r2SCAN meta-GGA run on calcite-type SrCO₃ (R3̄c, #167) finished: formation energy = -2.41 eV per atom [observed: SrCO3 (Pnma): formation enthalpy -1220.1 kJ/mol (298 K)]
HSE06 with spin-orbit coupling run on Cu1 F1 Sr1 Te1 (P4/nmm, #129) finished: calculated E_g = 2.33 eV